Calculated properties

With r²SCAN+rVV10, we obtain for a bilayer of H-WSTe (S-W-Te from the bottom) on WSe2 with its upper layer shifted 7/12 of the cell's long diagonal from AbA AbA stacking (sites lettered from the bottom, anions in capitals, strained to a common lattice, AbA BcB is at 1/3) (remark: not checked against measurements) a ΔE_tot w.r.t. AbA BcB stacking of 13.92 meV per unit cell, an interlayer separation measured between the facing planes of atoms of 3.222 angstrom and an electrostatic potential jump from the vacuum below to the vacuum above of 1448.6 mV.

With optB88-vdW//r²SCAN+rVV10, we obtain for the reaction BuCCH → C6H10* (in which its C bonds to the surface's N; BuCCH = 1-hexyne) on bare (100) face of TiN (1.16 nm² cell) (remark: r2SCAN+rVV10 missed its lab check on barriers) an activation barrier from the adsorbed state of 0.82 eV and a TS energy relative to separated reactants of -0.18 eV.

With r²SCAN+rVV10//rev-vdW-DF2, we obtain for the reaction CHCCH* → CHC* + CH* on Mo(321) (remark: not checked against measurements) a Δ_rE for separately adsorbed species of -0.55 eV.

With r²SCAN, we obtain for an O atom (bonded to 2 Ga and 1 Zn; 2.82 Å from the defect) at an O vacancy (charge +2; the missing O was bonded to 2 Ga and 1 Zn; nearest metals Ga at 2.2 Å, Zn at 2.3 Å, Ga at 2.6 Å, Zn at 3.0 Å and Ga at 3.3 Å) in InGaZnO4 (amorphous, low density, 5.24 g/cm³) (remark: such values missed their lab check; a learned potential made the glass; the structure isn't a minimum in HSE06; includes a lasting rearrangement of the glass) a nuclear quadrupole coupling constant C_Q of ¹⁷O of 5.57 MHz and a η (EFG) of 0.57.

Calculations on AlEt3 adsorbed on Si0.5Ge0.5(100)-(2×1), with one H on each dimer atom (coverage 0.82 per nm², intact) with RPBE-D3//r²SCAN+rVV10 (remark: not checked against measurements; one random arrangement of the alloy; counts from the monomer, though the vapour can be largely dimers; at best metastable, as a reacted form is lower in r2SCAN+rVV10) yield an adsorbate binding energy E_b (more negative = stronger binding) of -0.66 eV.

Calculations on the reaction InHI2(g) + e⁻ → InI2⁺(g) + H⁻(g) + e⁻ with B2GP-PLYP-D3(BJ)//ωB97X-D3(BJ) (remark: not checked against measurements) yield a thermochemical onset at 0 K of 9.37 eV.

Calculations on a (21-33) twin in hexagonal close-packed ruthenium with RPBE (remark: not checked against measurements) yield a work of separation into two free surfaces of 4.04 J m-2.

With rev-vdW-DF2//r²SCAN+rVV10, we obtain for TiI4 adsorbed on methyl-functionalized amorphous SiO2 (model of SiOCH) with 2.8 Si-CH3/nm² and 1.4 OH/nm² (1.45 nm² cell) (remark: not checked against measurements; one patch of a glass that a learned potential made; the slab may have a lower form) an energy of molecular adsorption, with negative values meaning bound of -0.54 eV.